DFT results

Task: estimate the r2SCAN+rVV10 result for dicobalt hexacarbonyl tert-butylacetylene adsorbed on amorphous InGaZnO4 with 6.9 OH per nm² (coverage 0.43 per nm², intact) (remark: one small patch, and a learned potential made the glass; the surface is metastable, as it has a lower form).
Answer: net Bader charge on the adsorbate -0.01 e and vacuum level shift on adsorption 0.04 eV

Task: estimate the r2SCAN+rVV10 result for Zr(NEtMe)4 adsorbed on α-cristobalite SiO2(101) with 2.4 OSiMe3 and 2.4 OH per nm² (non-dissociative adsorption, θ = 0.61 nm⁻²) (remark: one of several forms of this termination).
Answer: net Bader charge on the adsorbate 0.01 e and vacuum level shift on adsorption 0.08 eV

Task: estimate the rev-vdW-DF2 result for SiHOCH(CH2N(CH3)2)(CH3) adsorbed on Ni/Si-terminated NiSi(010) (axes b < a < c).
Answer: net Bader charge on the adsorbate -0.04 e, work function change on adsorption (one adsorbate per 1.16 nm²) -1.11 eV and highest harmonic wavenumber of the adsorbate 3068 cm-1

Task: estimate the rev-vdW-DF2 result for chain-C6 adsorbed on Si-terminated CoSi2(111) (chain-C6: a chain of bare carbon atoms) (remark: the surface itself rearranges).
Answer: net Bader charge on the adsorbate -5.25 e, work function change on adsorption (one adsorbate per 1.12 nm²) -0.16 eV and highest harmonic wavenumber of the adsorbate 1297 cm-1